Computed values

Calculations on the (010) surface of YVSi2 in Pmc21 (10.8 Å film) with PET-OMat-S (machine-learned potential) yield a surface formation energy of 1.17 J/m2.